First-principles data

r2SCAN+rVV10 predicts that orthorhombic K3LuSb2 (Ibam) has an energy of formation of -0.77 eV per atom.
r2SCAN+rVV10 gives tetragonal RbSn2Br5 (I4/mcm) an energy of formation of -1.16 eV per atom.
DFT (r2SCAN) predicts that CdBeSe2 (Pna21) has an energy of formation of -0.83 eV per atom.
r2SCAN+rVV10 predicts that trigonal ScSiTe3 (P-31m) has an energy of formation of -0.80 eV per atom.
r2SCAN+rVV10 gives orthorhombic K2NaGaP2 (Ibam) an energy of formation of -0.60 eV per atom.
DFT (r2SCAN) predicts that Sr3In(BO3)3 (R-3) has an energy of formation of -2.86 eV per atom.
DFT (r2SCAN) predicts that trigonal SrPdIrO6 (P-31c) has an energy of formation of -1.26 eV per atom.
DFT (r2SCAN) gives orthorhombic BaSbO2Cl (Cmcm) an energy of formation of -2.33 eV per atom.
r2SCAN+rVV10 predicts that monoclinic Sn3IrS8 (C2/m) has an energy of formation of -0.49 eV per atom.
DFT (r2SCAN) predicts that Ga2S3 (Imm2) has an energy of formation of -0.81 eV per atom. Experimentally, Ga2S3 (Cc) has a formation enthalpy of -122.8 kcal/mol (298 K).
DFT (r2SCAN) predicts that tetragonal Sr2Pb2GdCu3O8 (P4/mmm) has an energy of formation of -1.90 eV per atom.
r2SCAN+rVV10 gives monoclinic Pr2Br5 (P21/m) an energy of formation of -2.11 eV per atom.
DFT (r2SCAN) gives cubic DyAs (Fm-3m) an energy of formation of -1.82 eV per atom. When it is measured, the formation enthalpy is -78.1 kcal/mol, or -1.69 eV/atom (NaCl structure).
r2SCAN+U predicts that La2MgCrO6 (C2/m) has an energy of formation of -3.22 eV per atom.
r2SCAN+rVV10 gives orthorhombic AgAlTe2 (Pmn21) an energy of formation of -0.32 eV per atom.
DFT (r2SCAN) predicts that Ga2HfF6 (P42/mnm) has an energy of formation of -2.93 eV per atom.